DFT results

When CdZn4SSe4 in Imm2 is calculated with PBEsol, the lattice constant a is 3.991 Å, the lattice constant b is 4.009 Å, the lattice constant c is 28.46 Å, the density is 5.265 g/cm³ and the mean distance to the nearest neighbour is 2.429 Å. We ran PBE+U on orthorhombic Fe2S2O9 in Fdd2 and found that its lattice constant a is 10.14 Å, its lattice constant b is 25.37 Å and its lattice constant c is 6.921 Å. We ran PBEsol on trigonal ordered W0.5Mo0.5Al5 in P312 (-1% biaxial strain in the (0001) plane) and found that its lattice constant a is 4.833 Å, its lattice constant c is 8.875 Å, its density is 5.083 g/cm³, its mean distance to the nearest neighbour is 2.737 Å, its shortest distance from W to its first shell of neighbours is 2.739 Å and its longest distance from W to its first shell of neighbours is 2.790 Å. When SnHfSiO6 in P2 (at 4.5 GPa) is calculated with PBEsol, the lattice constant a is 5.320 Å, the lattice constant b is 6.339 Å, the lattice constant c is 5.662 Å, the density is 4.165 g/cm³, the mean distance to the nearest neighbour is 1.745 Å and the shortest distance from Sn to its first shell of neighbours is 1.915 Å. In experiments on HGaO2 (orthorhombic, Pnma) at ambient pressure, the density is 5.23 g/cm³ (298 K). When β-HGaO2 (at 10 GPa) is calculated with PBE, the lattice constant a is 2.959 Å, the lattice constant b is 4.284 Å, the lattice constant c is 4.879 Å, the density is 5.516 g/cm³, the mean distance to the nearest neighbour is 1.372 Å and the mean distance from the Ga site to its 6 nearest neighbours is 1.997 Å. When rhombohedral YSc3O6 in R3 is calculated with PBEsol, the lattice constant a is 5.480 Å, the lattice constant c is 14.45 Å, the density is 4.240 g/cm³, the mean distance to the nearest neighbour is 2.096 Å, the shortest distance from Y to its first shell of neighbours is 2.176 Å and the longest distance from Y to its first shell of neighbours is 2.426 Å. When orthorhombic SiCO4 in C2221 (at 15 GPa) is calculated with PBE, the lattice constant a is 5.995 Å, the lattice constant b is 6.015 Å, the lattice constant c is 5.860 Å, the density is 3.272 g/cm³, the mean distance to the nearest neighbour is 1.422 Å and the shortest distance from C to its first shell of neighbours is 1.378 Å. When tetragonal Co3Pt2Ni3 in P-4m2 (-0.8% biaxial strain in the (001) plane) is calculated with LDA, the lattice constant a is 3.541 Å, the lattice constant c is 7.190 Å, the density is 13.68 g/cm³, the mean distance to the nearest neighbour is 2.504 Å, the shortest distance from Co to its first shell of neighbours is 2.504 Å and the longest distance from Co to its first shell of neighbours is 2.531 Å. We ran PBE on monoclinic ordered Sn0.5Ge1.5SiN4 in Pm (-0.75% uniaxial strain along [100]) and found that its lattice constant a is 7.953 Å, its lattice constant b is 3.103 Å, its lattice constant c is 8.138 Å, its density is 4.777 g/cm³, its mean distance to the nearest neighbour is 1.812 Å and its shortest distance from N to its first shell of neighbours is 1.752 Å. Measurements on unstrained ZrTiO4 (orthorhombic, Pbcn) find a density of 5.15 g/cm³ (theoretical density from unit cell). We ran PBE on ZrTiO4 in I-4m2 (-1% biaxial strain in the (001) plane) and found that its lattice constant a is 3.880 Å, its lattice constant c is 10.40 Å, its density is 4.306 g/cm³, its mean distance to the nearest neighbour is 1.994 Å, its shortest distance from Zr to its first shell of neighbours is 2.032 Å and its longest distance from Zr to its first shell of neighbours is 2.202 Å. When rhombohedral Al7As4Sb3 in R3m (-4.5% biaxial strain in the (0001) plane) is calculated with PBE, the lattice constant a is 4.016 Å, the lattice constant c is 73.94 Å, the density is 4.118 g/cm³, the mean distance to the nearest neighbour is 2.499 Å, the shortest distance from Al to its first shell of neighbours is 2.466 Å and the longest distance from Al to its first shell of neighbours is 2.674 Å. When monoclinic HfTaS2Se2 in Pm (+1.5% biaxial strain in the (100) plane) is calculated with PBE+D3(BJ), the lattice constant a is 5.897 Å, the lattice constant b is 3.553 Å, the lattice constant c is 6.181 Å, the density is 7.456 g/cm³, the mean distance to the nearest neighbour is 2.535 Å and the shortest distance from Se to its first shell of neighbours is 2.602 Å.